Computed values

Compound; Space group; System; Functional; Remark; Result
LiO; P-6m2; (11-20) surface plane, 9.3 Å thick film; LDA; -; electron affinity 2.50 eV
YbZnPb; -; (10-10) film, about 8 Å thick; PBEsol; -; work function 4.26 eV
In6Cu7; R-3m; (10-11) surface plane, 8.9 Å thick film; r2SCAN+D3(BJ)-ATM; -; surface energy 0.89 J/m²
Ru2Mg2P; P4/mbm; (100) surface plane, 6.0 Å thick film; HSE06; -; theoretical band gap 0.00 eV
thiospinel MnSc2S4; -; neutral Mn-on-Sc antisite defect (MnSc), 28 atoms per supercell, pure elements as reference; r²SCAN; not the ground state; formation energy 3.70 eV
galena (PbS); -; Ir replacing Pb (IrPb), on 1 of 16 sublattice sites; r²SCAN; doubtful; net spin moment of the cell 0.997 μB
CdI2; P-3m1; sheet, 3 layers; mBEEF; -; hole mass (harmonic mean over directions) 0.912 m_e
ZnHgSeTe; Pmn21; (100) surface plane, 4.3 Å thick film; HSE06; -; theoretical band gap 2.60 eV